DFT results

[HSE06 (partly with r2SCAN force constants) + T-matrix and Boltzmann transport] 4H-SiC [P63mc, #186], Y on the Si site, 4H, Si(k) site, q = -1, defect concentration 1×10²⁰ cm⁻³, free-carrier scattering neglected, directionally averaged (remark: the same calculation in r2SCAN missed its lab check on dopants that give free carriers; the defect's scattering is probably a little low; from a small supercell, whose images affect the defect strongly): κ_ph at room temperature for a 20 nm phonon-boundary scattering length = 25.9 W/m·K, κ_ph at room temperature for a 100 nm phonon-boundary scattering length = 54.5 W/m·K, κ_ph at room temperature for a 1000 nm phonon-boundary scattering length = 85.8 W/m·K